Calculated properties

formula  system  functional  remark  solution energy (taking up rutile SnO2 and giving off monoclinic ZrO2) [eV per Sn]  change on doping in the vacuum-level step (face near the dopants minus far face) [eV]
isolated slab with 6 metal-atom layers built from bulk P21/c ZrO₂ in the (001) orientation  2×1 cell, bare, doped with 1 Sn for Zr per 54 Å² cell, dopants in the outermost cation layer  PBEsol on r2SCAN+rVV10 geometries  not checked against measurements  0.175  0.26